DFT results

SiC in F-43m, #216, substitutional V on the Si site at a perfect screw dislocation, Burgers vector 1/2⟨110⟩, line along ⟨110⟩, core structure: glide set, reconstructed with a double period, one defect per 12.3 Å of line by r²SCAN (remark: this method missed its lab check in Si) -> binding energy to the dislocation (positive = attractive) for a mid-gap Fermi level, charge state 0 at the core and +1 in the bulk 0.97 eV, segregation energy to the dislocation for charge state +1, sign chosen so that positive means attraction 0.85 eV, segregation energy to the dislocation for charge state 0, sign chosen so that positive means attraction 1.18 eV